1. RaTiS3 (Cmc21): r2SCAN+rVV10 theoretical band gap 0.3 eV
2. KAgLa2S4 (Cmcm): r2SCAN+D3 theoretical band gap 1.8 eV
3. tetragonal KNiTe (P4/nmm, No. 129): HSE theoretical band gap 0.9 eV
4. CaHfN2 (R-3m): HSE theoretical band gap 1.5 eV
5. CaTeO3 (P21): DD-r2SCANH with spin-orbit coupling theoretical band gap 5.8 eV
6. orthorhombic CuMnS$_2$ (Pna2$_1$, No. 33): r²SCAN theoretical band gap 0.0 eV
7. trigonal Rb$_2$PbF$_6$ (P$\bar{3}$m1, No. 164): DD-r2SCANH with spin-orbit coupling theoretical band gap 8.7 eV
8. triclinic KC$_4$N$_3$ (P$\bar{1}$, No. 2): r²SCAN theoretical band gap 4.2 eV
9. monoclinic Hg$_4$AsCl$_4$ (C2/m, No. 12): r2SCAN+rVV10 theoretical band gap 1.7 eV
10. LiAlOs2O8 (Cmmm): r²SCAN theoretical band gap 0.0 eV
11. monoclinic Cu$_2$O(PO$_4$) (C2/c, No. 15): r²SCAN theoretical band gap 0.0 eV
12. orthorhombic RbInH$_2$ (Pnma, No. 62): r²SCAN theoretical band gap 1.7 eV